Simulation summary

amorphous In-Zn-O with In:Zn = 5:1, O atom (bonded to 4 In; 3.68 Å from the defect) at interstitial H (charge -1; as a hydroxyl; nearest metals In at 2.4 Å, Zn at 2.5 Å, In at 2.7 Å, In at 2.9 Å and In at 2.9 Å) by r2SCAN (remark: not checked against measurements; a learned potential made the glass; it may ionize in a larger cell; metals trap two of the electrons, and in HSE06 such forms are almost never as stable as charge +1; without the cell's charged background, about 0.2 eV higher per unit of positive charge; with the core hole its sign may differ) => O 1s binding energy shift without final-state effects, relative to the O average in the defect-free film 0.33 eV, initial-state oxygen 1s core-electron binding energy minus that of the same atom without the defect -0.20 eV
amorphous multicomponent oxide with In, Ga and Zn cations in a mole ratio of 3:2:1, O atom (of a hydroxyl; neighbours In at 2.12 Å (which has 6 O), In at 2.26 Å (6 O); H at 0.976 Å; 0.98 Å from the defect) at interstitial H (charge +1; as a hydroxyl; nearest metals Ga at 2.5 Å, In at 2.6 Å, In at 2.7 Å, In at 2.8 Å and In at 2.8 Å) by r2SCAN (remark: not checked against measurements; a learned potential made the glass; without the cell's charged background, about 0.2 eV higher per unit of positive charge; with the core hole its sign may differ) => O 1s binding energy shift without final-state effects, relative to the O average in the defect-free film 0.50 eV, initial-state oxygen 1s core-electron binding energy minus that of the same atom without the defect 0.65 eV
amorphous multicomponent oxide with In, Ga and Zn cations in a mole ratio of 1:2:1, O atom (neighbours Ga at 1.89 Å (which has 4 O), Ga at 1.92 Å (3 O), Ga at 1.98 Å (5 O); 2.08 Å from the defect) at an O vacancy with one H 2.4 Å away (charge -1; as H on metal; the missing O was bonded to 3 Ga; the metals nearest to the vacant site are Ga at 1.4 Å, Zn at 2.0 Å, Ga at 2.3 Å, Zn at 3.0 Å and Ga at 3.2 Å) by r2SCAN (remark: not checked against measurements; a learned potential made the glass; metals trap two of the electrons, and in HSE06 such forms are almost never as stable as charge +1; without the cell's charged background, about 0.2 eV higher per unit of positive charge; with the core hole its sign may differ) => O 1s binding energy shift without final-state effects, relative to the O average in the defect-free film 0.44 eV, initial-state oxygen 1s core-electron binding energy minus that of the same atom without the defect 0.65 eV
amorphous In-Ga-Zn oxide (In:Ga:Zn = 4:1:1), O atom (bonded to 2 In and 2 Zn; 2.85 Å from the defect) at an O vacancy with one H 2.6 Å away (charge -1; as H on metal; the missing O was bonded to 3 In and 1 Zn; the metals nearest to the vacant site are Ga at 1.7 Å, In at 1.7 Å, In at 2.5 Å, In at 2.9 Å and Zn at 3.2 Å) by r2SCAN (remark: not checked against measurements; a learned potential made the glass; metals trap two of the electrons, and in HSE06 such forms are almost never as stable as charge +1; without the cell's charged background, about 0.2 eV higher per unit of positive charge; with the core hole its sign may differ) => O 1s binding energy shift without final-state effects, relative to the O average in the defect-free film -0.24 eV, initial-state oxygen 1s core-electron binding energy minus that of the same atom without the defect -0.07 eV
amorphous In-Ga-Zn oxide (In:Ga:Zn = 2:1:2), O atom (bonded to 2 In and 1 Zn; 2.68 Å from the defect) at interstitial H (charge -1; as a hydroxyl; nearest metals Ga at 2.3 Å, Zn at 2.4 Å, In at 2.9 Å, Zn at 3.1 Å and In at 3.3 Å) by r2SCAN (remark: not checked against measurements; a learned potential made the glass; the structure isn't a minimum in HSE06; metals trap two of the electrons, and in HSE06 such forms are almost never as stable as charge +1; includes a lasting rearrangement of the glass; without the cell's charged background, about 0.2 eV higher per unit of positive charge; with the core hole its sign may differ) => O 1s binding energy shift without final-state effects, relative to the O average in the defect-free film -0.62 eV, initial-state oxygen 1s core-electron binding energy minus that of the same atom without the defect 0.11 eV
amorphous Ga-Zn-O with Ga:Zn = 1:2, O atom (bonded to 2 Ga and 2 Zn; 3.01 Å from the defect) at an O vacancy holding two H (charge +2; as one H on metal and a hydroxyl; the missing O was bonded to 4 Zn; nearest metals Zn at 1.8 Å, Zn at 1.9 Å, Zn at 2.1 Å, Zn at 2.4 Å and Zn at 3.4 Å) by r2SCAN (remark: not checked against measurements; a learned potential made the glass; without the cell's charged background, about 0.2 eV higher per unit of positive charge; with the core hole its sign may differ) => O 1s binding energy shift without final-state effects, relative to the O average in the defect-free film 0.07 eV, initial-state oxygen 1s core-electron binding energy minus that of the same atom without the defect -0.13 eV
amorphous multicomponent oxide with In, Ga and Zn cations in a mole ratio of 1:3:2, O atom (neighbours Ga at 1.88 Å (which has 4 O), Zn at 1.97 Å (4 O), In at 2.22 Å (6 O), Ga at 2.26 Å (5 O); 3.1 Å from the defect) at an O vacancy holding two H (charge 0; as two H on metals; the missing O was bonded to 2 Ga and 2 Zn; nearest metals Zn at 1.9 Å, Ga at 2.0 Å, Ga at 2.1 Å, Zn at 2.4 Å and Zn at 3.4 Å) by r2SCAN (remark: not checked against measurements; a learned potential made the glass; with the core hole its sign may differ) => O 1s binding energy shift without final-state effects, relative to the O average in the defect-free film 0.20 eV, initial-state oxygen 1s core-electron binding energy minus that of the same atom without the defect 0.32 eV
non-crystalline In2O3, O atom (bonded to 4 In; 3.86 Å from the defect) at an O vacancy (charge 0; the missing O was bonded to 4 In; nearest metals In at 1.7 Å, In at 2.2 Å, In at 2.3 Å, In at 2.6 Å and In at 3.8 Å) by r2SCAN (remark: not checked against measurements; a learned potential made the glass; it may ionize in a larger cell; includes a lasting rearrangement of the glass; with the core hole its sign may differ) => O 1s binding energy shift without final-state effects, relative to the O average in the defect-free film 0.25 eV, initial-state oxygen 1s core-electron binding energy minus that of the same atom without the defect -0.05 eV
amorphous In-Ga oxide (In:Ga = 2:1), O atom (bonded to 3 In and 1 Ga; to 2 In and 1 Ga without the defect; 2.21 Å from the defect) at interstitial H (charge -1; as H on metal; nearest metals Ga at 1.8 Å, In at 1.9 Å, Ga at 2.5 Å, Ga at 2.9 Å and Ga at 3.1 Å) by r2SCAN (remark: not checked against measurements; a learned potential made the glass; usually not the lowest form at this charge; without the cell's charged background, about 0.2 eV higher per unit of positive charge; with the core hole its sign may differ) => O 1s binding energy shift without final-state effects, relative to the O average in the defect-free film -0.30 eV, initial-state oxygen 1s core-electron binding energy minus that of the same atom without the defect -0.11 eV
amorphous multicomponent oxide with In, Ga and Zn cations in a mole ratio of 1:1:2, O atom (bonded to 2 Ga; 3.14 Å from the defect) at an O vacancy holding one H (charge +1; as H on metal; the missing O was bonded to 1 In and 2 Zn; nearest metals Zn at 1.9 Å, Zn at 1.9 Å, In at 2.8 Å, Ga at 3.2 Å and Ga at 3.4 Å) by r2SCAN (remark: not checked against measurements; a learned potential made the glass; without the cell's charged background, about 0.2 eV higher per unit of positive charge; with the core hole its sign may differ) => O 1s binding energy shift without final-state effects, relative to the O average in the defect-free film -0.47 eV, initial-state oxygen 1s core-electron binding energy minus that of the same atom without the defect -0.03 eV
amorphous In-Zn-O with In:Zn = 2:1, O atom (bonded to 3 In and 1 Zn; 2.79 Å from the defect) at interstitial H (charge -1; as a hydroxyl; nearest metals Zn at 2.4 Å, In at 2.5 Å, Zn at 2.8 Å, Zn at 2.8 Å and Zn at 2.9 Å) by r2SCAN (remark: not checked against measurements; a learned potential made the glass; it may ionize in a larger cell; metals trap two of the electrons, and in HSE06 such forms are almost never as stable as charge +1; includes a lasting rearrangement of the glass; without the cell's charged background, about 0.2 eV higher per unit of positive charge; with the core hole its sign may differ) => O 1s binding energy shift without final-state effects, relative to the O average in the defect-free film -0.20 eV, initial-state oxygen 1s core-electron binding energy minus that of the same atom without the defect -0.17 eV
amorphous In-Ga-O with In:Ga = 1:5, O atom (bonded to 1 In and 2 Ga; 2.17 Å from the defect) at an O vacancy (charge 0; the missing O was bonded to 1 In and 2 Ga; nearest metals Ga at 1.3 Å, Ga at 1.8 Å, In at 2.4 Å, Ga at 3.3 Å and Ga at 3.6 Å) by r2SCAN (remark: not checked against measurements; a learned potential made the glass; with the core hole its sign may differ) => O 1s binding energy shift without final-state effects, relative to the O average in the defect-free film -0.21 eV, initial-state oxygen 1s core-electron binding energy minus that of the same atom without the defect 0.17 eV